{"formula": "Mg₃RhPt₂In₃", "sg": "P6̄2m", "case": "(101̄0) face, 20.0-Å-thick slab", "xc": "HSE06 hybrid DFT", "remark": "doubtful: it includes the strain energy of another functional's geometry", "γ_surf [J/m²]": 1.14}